Computed values

YRuCo2Ga4 (R-3m), (10-10) surface, 3.5 Å film; PBEsol; average nearest-neighbour interatomic distance 2.445 Å; extent of the slab's atomic coordinates along the surface normal 4.388 Å; shortest nearest-neighbor distance 2.258 Å
C2GeSi3(100) slab (Pmn2_1, orthorhombic), 4.7 Å thin film; r²SCAN; average nearest-neighbour interatomic distance 1.902 Å; extent of the slab's atomic coordinates along the surface normal 3.184 Å; shortest nearest-neighbor distance 1.765 Å
Cd3Mg2SSe4(11-20) slab (R3m, rhombohedral), 8.4 Å thin film; HSE06; average nearest-neighbour interatomic distance 2.527 Å; extent of the slab's atomic coordinates along the surface normal 6.970 Å; shortest nearest-neighbor distance 2.385 Å
Cs5CuSb2 (cesium copper antimonide) (R-3m, rhombohedral), (11-20) face, 6.3 Å thin film; HSE06; average nearest-neighbour interatomic distance 3.178 Å; extent of the slab's atomic coordinates along the surface normal 3.950 Å; shortest nearest-neighbor distance 2.510 Å
antifluorite Li2S(110) slab (Fm-3m, cubic), 12.0 Å thin film; PBEsol; average nearest-neighbour interatomic distance 2.407 Å; extent of the slab's atomic coordinates along the surface normal 9.919 Å; shortest nearest-neighbor distance 2.371 Å
BeCd2ZnS4 (beryllium cadmium zinc sulfide) (R3m, rhombohedral), (11-20) face, 7.7 Å thin film; HSE06; average nearest-neighbour interatomic distance 2.279 Å; extent of the slab's atomic coordinates along the surface normal 6.687 Å; shortest nearest-neighbor distance 2.023 Å
TiB (titanium boride) (Pnma, orthorhombic), (110) face, 8.1 Å thin film; r²SCAN; average nearest-neighbour interatomic distance 2.019 Å; extent of the slab's atomic coordinates along the surface normal 7.554 Å; shortest nearest-neighbor distance 1.724 Å
La2Sb (lanthanum antimonide) (P4/nmm, tetragonal), (101) face, 12.3 Å thin film; r²SCAN; average nearest-neighbour interatomic distance 3.292 Å; extent of the slab's atomic coordinates along the surface normal 10.60 Å; shortest nearest-neighbor distance 3.167 Å
SiTe (P-3m1), sheet, 1 layer; r2SCAN+rVV10; average nearest-neighbour interatomic distance 2.669 Å; geometric thickness (center to center of the outermost atoms) 4.474 Å; cell length a 3.857 Å
Rb2NiBr4Cl2 (I4/mmm), (101) surface, 17.3 Å film; r²SCAN; average nearest-neighbour interatomic distance 2.586 Å; extent of the slab's atomic coordinates along the surface normal 14.65 Å; shortest nearest-neighbor distance 2.225 Å
intermetallic Mg4RhNi(100) slab (I422, tetragonal), 12.4 Å thin film; r²SCAN; average nearest-neighbour interatomic distance 2.607 Å; extent of the slab's atomic coordinates along the surface normal 11.27 Å; shortest nearest-neighbor distance 2.559 Å
Zr2Ni3CuGa2 (P3m1), (11-20) surface, 10.2 Å film; r²SCAN; average nearest-neighbour interatomic distance 2.472 Å; extent of the slab's atomic coordinates along the surface normal 8.334 Å; shortest nearest-neighbor distance 2.365 Å